First-principles data

crystal; space group; case; method; enthalpy of formation [eV per atom]; measured
MoGa2O5; C2/m; -; r2SCAN meta-GGA; -1.83; -
Al2CuSbO6; Pna2_1; -; r2SCAN+rVV10; -2.19; -
HfMnLaO5; Cc; -; r2SCAN+U; -3.25; -
RuY2O6; P2_1/c; -; r2SCAN meta-GGA; -2.60; -
SnGaAgO2; P1; spin polarisation off; r2SCAN+rVV10; -1.29; -
troilite (FeS); P-62c; -; r2SCAN meta-GGA; -0.51; formation enthalpy -100 kJ/mol (α, 298 K)
Sr2LaTaO6; Pc; -; r2SCAN meta-GGA; -3.38; -
Mn13Ir7; P4/m; -; r2SCAN meta-GGA; -0.42; -
Ag2PtMoTe6; P3; -; r2SCAN+rVV10; -0.20; -
AsTeO4Br; P2_1/m; -; r2SCAN+rVV10; -1.04; -
AlGaZnAs2S; Pmn2_1; -; HSE06 hybrid DFT; -0.67; -
NiFeLa2Si2; P4/nmm; -; r2SCAN meta-GGA; -0.60; -